Computed values

compound, system, functional, remark, quadrupole coupling C_Q of ¹⁷O [MHz]
underdense amorphous InGaZnO4 of density 5.53 g/cm³, "O atom (bonded to 3 In and 1 Zn; 3.28 Å from the defect) at interstitial H (charge +1; as a hydroxyl; nearest metals Zn at 2.5 Å, In at 2.6 Å, In at 2.6 Å, In at 2.7 Å and Ga at 2.9 Å)", LAK on r2SCAN geometries, such values missed their lab check; a learned potential made the glass, 3.48